We ran r²SCAN+D3(BJ)+SOC on the V<sub>Cd</sub> (q = 0) defect (site 2 of 3) in Cd<sub>3</sub>Hg<sub>3</sub>S<sub>5</sub>Te (space group No. 156) (36-atom supercell, referenced to the pure elements) (remark: doubtful: it includes the strain energy of another functional's geometry) and found that its defect formation enthalpy ΔH<sub>f</sub> is 4.07 eV.